Compound  Symmetry  Case  Method  Remark  Result
ordered Si0.5Ge0.125Sn0.375  P2, no. 3  -  LDA  -  electronic DOS in a window of about ±0.4 eV centered on the Fermi energy 0.076 states/eV per atom
LaOs4As12  Im-3, no. 204  neutral As vacancy defect, periodic cell with 34 atoms  r²SCAN  -  electronic DOS in a window of about ±0.4 eV centered on the Fermi energy 0.174 states/eV per atom
NbMoSSe3  P3m1  P substituting for S (next to 3 Nb), 1 in 6  GFN1-xTB (tight binding)  doubtful: it relaxed to a cell whose proportions differ from the given one's by over 8%  electronic DOS in a window of about ±0.4 eV centered on the Fermi energy 0.595 states/eV per atom
Li3Sc  Pm-3m, no. 221  -  r²SCAN  -  electronic DOS in a window of about ±0.4 eV centered on the Fermi energy 1.086 states/eV per atom; Voigt–Reuss–Hill shear modulus 7.26 GPa; Young's modulus (Voigt–Reuss–Hill average) 19.69 GPa; ν_VRH 0.355
ordered TiGa0.5Al0.5  Cmmm, no. 65  neutral Al vacancy defect, periodic cell with 32 atoms  r²SCAN  -  electronic DOS in a window of about ±0.4 eV centered on the Fermi energy 0.777 states/eV per atom
Th3In5  Cmcm, no. 63  Hg on the In site (site 2 of 3), substituted fraction x = 1/20  PBEsol  -  electronic DOS in a window of about ±0.4 eV centered on the Fermi energy 0.565 states/eV per atom
Ti2CN  R-3m, no. 166  P on the N site, 25% P doping  r²SCAN  -  electronic DOS in a window of about ±0.4 eV centered on the Fermi energy 0.327 states/eV per atom
Si2CGe  P-4m2, no. 115  -  PBEsol  -  electronic DOS in a window of about ±0.4 eV centered on the Fermi energy 0.145 states/eV per atom